## Y2Lu2O3S3 (Pm)
PBEsol0 results
computed bandgap energy: 3.84 eV

## indium, thin (001)-oriented layer, about 13 Å thick, with Ti for the outermost In
DFT (PBE) results
computed bandgap energy: 0.00 eV